r2SCAN+rVV10 on rescaled rev-vdW-DF2 geometries gives Ni_Ti in C49-TiSi₂(021) (Si termination, site depth 1.0 Å) (cell axes ordered a < c < b) (remark: the same calculation in rev-vdW-DF2 missed its lab check on pure metals; the real surface would probably be partly covered by its own adatoms) a substitution energy relative to bulk Ti and ferromagnetic bulk Ni of 1.40 eV and an E_segr from a like site at 4.5 Å depth to this site (negative if exothermic) of -1.32 eV.

BEEF-vdW on rescaled rev-vdW-DF2 geometries predicts that one palladium atom incorporated on the titanium sublattice of TiSi at 0.4 Å below the Si/Ti-terminated (210) face (lattice constants b < c < a) (remark: the same calculation in rev-vdW-DF2 missed its lab check on pure metals) has a Pd-for-Ti substitution energy vs. solid palladium and titanium of 0.27 eV and an E_segr from a like site at 5.1 Å depth to this site (negative if exothermic) of -1.49 eV.

BEEF-vdW on rescaled rev-vdW-DF2 geometries gives the Si-terminated hexagonal MoSi₂(101̄1) surface with one Si atom of its top plane replaced by Sb (remark: the same calculation in rev-vdW-DF2 missed its lab check on pure metals) a substitutional incorporation energy (Sb source: gaseous SbH₃ minus 3/2 H₂, Si sink: crystalline Si) of -2.04 eV and an E_segr from a like site at 4.5 Å depth to this site (negative if exothermic) of -2.92 eV.

BEEF-vdW on rescaled rev-vdW-DF2 geometries gives S at one N site 2.4 Å deep in the N-terminated ε-TaN(101̄1) slab (remark: the same calculation in rev-vdW-DF2 missed its lab check on pure metals) a substitution energy (S taken from gaseous H2S minus H2, N returned to gaseous NH3 minus 3/2 H2) of 2.56 eV and an E_segr from a like site at 4.8 Å depth to this site (negative if exothermic) of -0.15 eV.